Simulation summary

Mo(110) deposited on YF3(001) (β-YF3 structure) by r²SCAN+rVV10 with HSE06 band edges -> n-type SBH 3.69 eV
W(110) on BeAl2O4(101) (olivine structure) by r²SCAN+rVV10 with HSE06 band edges -> n-type SBH 4.11 eV
Ag(001) deposited on YF3(111) (β-YF3 structure) by r²SCAN+rVV10 with HSE06 band edges -> n-type SBH 3.95 eV
Ir(111) deposited on CaTiO3(100) (orthorhombic perovskite structure) by r²SCAN+rVV10 with HSE06 band edges -> n-type SBH 0.57 eV
Cmmm Nb5B6(010) on Fm-3m SrSe(100) by r²SCAN+rVV10 with HSE06 band edges (remark: this method failed a lab check: a barrier's change between two metals on one substrate) -> n-type SBH 0.26 eV, p-type SBH 2.68 eV
AuGa/4H-SiC(000-1) stack by r²SCAN with HSE06 band edges (remark: this method failed its lab check) -> n-type SBH 2.19 eV, p-type SBH 0.95 eV
TiZn2 on ZnO(0001) by r²SCAN with HSE06 band edges (remark: this method failed its lab check) -> n-type SBH -0.98 eV, p-type SBH 3.48 eV
TiN(100) [Fm-3m] contact on SrCN2(01-12) [R-3m] by r²SCAN+rVV10 with HSE06 band edges (remark: this method failed a lab check: a barrier's change between two metals on one substrate) -> n-type SBH 1.25 eV, p-type SBH 3.16 eV
Au(111) deposited on ZrO2(110) (polar orthorhombic hafnia structure) by r²SCAN+rVV10 with HSE06 band edges -> n-type SBH 2.94 eV [experiment: Au on ZrO2: Schottky barrier for electrons = 3.5 eV (ALD film on (100) Si, internal photoemission)]
CoAl/CdSe(0001) stack by r²SCAN with HSE06 band edges (remark: this method failed a lab check: a barrier's change between two contacts on one III–V crystal; this method failed a lab check: a barrier's change between two nitrides or other such compounds on Si or Ge) -> n-type SBH 0.03 eV, p-type SBH 1.38 eV
V3B4(001) [Immm] contact on GaS(0001) [P63/mmc] by r²SCAN+rVV10 with HSE06 band edges (remark: this method failed a lab check: a barrier's change between two metals on one substrate) -> n-type SBH 0.42 eV, p-type SBH 1.86 eV
PdSn3 on GaSb(001) by r²SCAN with HSE06 band edges (remark: this method failed its lab check) -> n-type SBH 0.42 eV, p-type SBH 0.12 eV
Fm-3m Cu(100) on P2/c ZnWO4(110) by r²SCAN+rVV10 with HSE06 band edges (remark: this method failed a lab check: a barrier's change between two metals on one substrate) -> n-type SBH 0.80 eV, p-type SBH 3.55 eV
Au3Cu/3C-SiC(110) stack by r²SCAN with HSE06 band edges (remark: this method failed its lab check) -> n-type SBH 0.62 eV, p-type SBH 1.60 eV
Cmcm CaAg(001) on P-6m2 GaSe(0001) by r²SCAN+rVV10 with HSE06 band edges (remark: this method failed a lab check: a barrier's change between two metals on one substrate) -> n-type SBH 0.22 eV, p-type SBH 1.56 eV
Co2AlSi2(11-20) [P-3m1] contact on GaP(110) [F-43m] by r²SCAN+rVV10 with HSE06 band edges (remark: this method failed a lab check: a barrier's change between two metals on one substrate) -> n-type SBH 1.15 eV, p-type SBH 1.06 eV
Fm-3m Ac(111) on P-62m CaAgP(10-10) by r²SCAN+rVV10 with HSE06 band edges (remark: this method failed a lab check: a barrier's change between two metals on one substrate) -> n-type SBH 0.03 eV, p-type SBH 0.12 eV
Ti3SiC2/AlGaN2(10-10) stack by r²SCAN with HSE06 band edges (remark: this method failed its lab check) -> n-type SBH 1.49 eV, p-type SBH 2.69 eV
Ni2Si(101) [Pnma] contact on Ba4As2O(110) [I4/mmm] by r²SCAN+rVV10 with HSE06 band edges (remark: this method failed a lab check: a barrier's change between two metals on one substrate) -> n-type SBH 0.67 eV, p-type SBH 0.46 eV
monolayer WSe2 on Mg(10-10) by r²SCAN+rVV10 with HSE06 band edges (remark: this method failed a lab check: a barrier's change between two contacts, against spectra) -> n-type SBH 0.513 eV, p-type SBH 1.236 eV
P21/m MoTe2(001) on Cmce KO(111) by r²SCAN+rVV10 with HSE06 band edges (remark: this method failed a lab check: a barrier's change between two metals on one substrate) -> n-type SBH 3.31 eV, p-type SBH 0.93 eV
MgPd(110) [Pm-3m] contact on Ba2MgWO6(110) [Fm-3m] by r²SCAN+rVV10 with HSE06 band edges (remark: this method failed a lab check: a barrier's change between two metals on one substrate) -> n-type SBH 0.43 eV, p-type SBH 3.86 eV
amorphous NbYO4 on 4H-SiC by r²SCAN with hybrid band edges (remark: a learned potential made the glass; this method failed a lab check: barrier for electrons) -> conduction-edge offset (NbYO4 relative to 4H-SiC) -0.265 eV
VSi2/AlSb(110) stack by r²SCAN with HSE06 band edges (remark: this method failed a lab check: a barrier's change between two contacts on one III–V crystal; this method failed a lab check: a barrier's change between two nitrides or other such compounds on Si or Ge) -> n-type SBH 0.76 eV, p-type SBH 0.81 eV
ScCo2/SiGe(110) stack by r²SCAN with HSE06 band edges (remark: this method failed its lab check) -> n-type SBH 0.54 eV, p-type SBH 0.50 eV
Os(10-10)/1L HfS2 junction by r²SCAN+rVV10 with HSE06 band edges (remark: the sheet didn't stay whole; this method failed a lab check: a barrier's change between two contacts, against spectra) -> n-type SBH 0.56 eV, p-type SBH 1.493 eV
LaRh2 on AlGaN2(10-10) by r²SCAN with HSE06 band edges (remark: this method failed its lab check) -> n-type SBH 2.55 eV, p-type SBH 1.63 eV
NbRh/diamond(001) stack by r²SCAN with HSE06 band edges (remark: this method failed its lab check) -> n-type SBH 4.07 eV, p-type SBH 1.23 eV
TiSi/Si(001) stack, with segregated Er by r²SCAN with HSE06 band edges (remark: this method failed its lab check; 4f levels left out) -> n-type SBH 0.35 eV, p-type SBH 0.77 eV
YSi2(10-11) [P6/mmm] contact on WO3(001) [P4/nmm] by r²SCAN+rVV10 with HSE06 band edges (remark: this method failed a lab check: a barrier's change between two metals on one substrate) -> n-type SBH -0.92 eV, p-type SBH 2.59 eV
SrRuO3(101) [Pnma] contact on BN(100) [F-43m] by r²SCAN+rVV10 with HSE06 band edges (remark: this method failed a lab check: a barrier's change between two metals on one substrate) -> n-type SBH 4.43 eV, p-type SBH 1.37 eV
Zr6FeAl2 on Si(110) by r²SCAN with HSE06 band edges (remark: this method failed its lab check) -> n-type SBH 0.30 eV, p-type SBH 0.82 eV